[r2SCAN+rVV10] bare siloxane-terminated α-quartz SiO2(0001), reaction SiH2(NEt2)2 → SiH2(NEt2)* + NEt2* (dissociative adsorption), calculated in a cell of 1.44 square nanometers (remark: the saddle may be that of another motion): ZPE correction to the activation energy relative to the adsorbed state = -0.01 eV, vibrational zero-point contribution to the saddle-point energy relative to the reactants at infinite separation = -0.01 eV
[r2SCAN+rVV10] Si(100)-(2×1), with one NH2 and one H on each dimer, and every NH2 on the same side of the row, etch step (*Si)2(*SiH)Si(NH2) + H2O(g) + H2O(g) → (*Si)2Si(NH2)(OH) + *SiH2 + H2O(g) (H2O breaking the Si-Si dimer bond, with a second H2O as the proton's relay), 1.18 nm² cell (remark: the saddle may be that of another motion): zero-point energy correction to the barrier relative to the adsorbed reactant = -0.04 eV, transition-state ZPVE relative to that of the separated reactants = 0.13 eV